crystal  symmetry  case  functional  remark  result
kagome-staircase nickel orthovanadate  -  vanadium-site zirconium, 1/4 substitution  MS1  -  net spin magnetization integrated over the cell 11 Bohr magnetons; highest spin moment of any atom 1.644 Bohr magnetons
SnSi11  C222  neutral tin vacancy, supercell of 48 atoms  r2SCAN  doubtful  net spin magnetization integrated over the cell 0.250 Bohr magnetons; highest spin moment of any atom 0.057 Bohr magnetons
ordered In0.5Al0.5P0.25As0.75  P-4m2  phosphorus-site silicon, 1/4 substitution  r2SCAN  doubtful  net spin magnetization integrated over the cell 0.272 Bohr magnetons; highest spin moment of any atom 0.067 Bohr magnetons
orthorhombic lanthanum indate  Pnma  indium-site sodium, 1/8 substitution  PBEsol  -  net spin magnetization integrated over the cell 1.994 Bohr magnetons; highest spin moment of any atom 0.138 Bohr magnetons
AlPSiS  -  neutral silicon vacancy in a sheet, supercell of 48 atoms  PBEsol  -  net spin magnetization integrated over the cell 2 Bohr magnetons; highest spin moment of any atom 0.174 Bohr magnetons
Ba5V5O14  P-3m1  vanadium-site titanium (site 2 of 3), 1/5 substitution  r2SCAN  -  net spin magnetization integrated over the cell 6 Bohr magnetons; highest spin moment of any atom 1.740 Bohr magnetons
Ti4AlN3 MAX phase  -  aluminum-site chromium, 12.5% Cr doping  PBEsol  doubtful  net spin magnetization integrated over the cell 3.083 Bohr magnetons
NaZr2VF11  C2/m  fluorine-site oxygen (site 4 of 5), 1/22 substitution  r2SCAN+rVV10  -  net spin magnetization integrated over the cell 5 Bohr magnetons; highest spin moment of any atom 2.076 Bohr magnetons
KVCl6  F-43m  neutral K vacancy, 32-atom cell  PBEsol  doubtful  net spin magnetization integrated over the cell 0.999 Bohr magnetons
Y3GaS6  Cmc21  gallium-site tin, 1/4 substitution  r2SCAN  -  net spin magnetization integrated over the cell 1 Bohr magnetons; highest spin moment of any atom 0.217 Bohr magnetons
potassium tetrafluoroargentate(III) (KAgF4)  I4/mcm  fluorine-site oxygen, 12.5% O doping  LDA  -  net spin magnetization integrated over the cell 1 Bohr magnetons; highest spin moment of any atom 0.755 Bohr magnetons
Cs2WO2F4  C2/m  N substituting for O, 1 in 8  PBEsol  -  net spin magnetization integrated over the cell 1 Bohr magnetons; highest spin moment of any atom 0.505 Bohr magnetons
TiSnS4  P3m1  neutral tin vacancy (site 2 of 2), supercell of 36 atoms  rev-vdW-DF2  doubtful: the moment doesn't fit the electron count, so bands are partly filled on this k-mesh  net spin magnetization integrated over the cell 0.750 Bohr magnetons; highest spin moment of any atom 0.088 Bohr magnetons
In2Al2NP3  P3m1  neutral indium vacancy (next to 3 N and 1 P), supercell of 32 atoms  PBEsol+SOC  doubtful: the moment doesn't fit the electron count, so bands are partly filled on this k-mesh  net spin magnetization integrated over the cell 1.45 Bohr magnetons; highest spin moment of any atom 0.405 Bohr magnetons; largest absolute orbital contribution to an atom's magnetic moment 0.001 Bohr magnetons
Li2BaGeO4  I-42m  germanium-site gallium, 12.5% Ga doping  PBEsol  -  net spin magnetization integrated over the cell 0.998 Bohr magnetons; highest spin moment of any atom 0.131 Bohr magnetons
Li3CeSb2  P-3m1  lithium-site magnesium (7-fold site), 1/27 substitution  HSE06  doubtful  net spin magnetization integrated over the cell 10 Bohr magnetons